HSE06+D3 run on monoclinic InSbS3 (C2/m), 2D form, 1 monolayer finished: electron affinity = 4.31 eV
vdW-DF-cx run on triclinic Al4Zn4Ag3(100) (P-1), slab thickness = 9.4 Å finished: work function = 4.14 eV
r²SCAN run on hexagonal PtIrMg4Si2(11-20) (P-6m2), slab thickness = 4.2 Å finished: work function = 4.00 eV
PBEsol run on triclinic Cd3Zn2STe4 (P1) finished: lattice constant a = 4.376 Å, lattice constant b = 7.552 Å, lattice constant c = 9.798 Å, density = 5.677 g/cm³, mean distance to the nearest neighbour = 2.569 Å, mean distance from S to its 4 nearest neighbours = 2.510 Å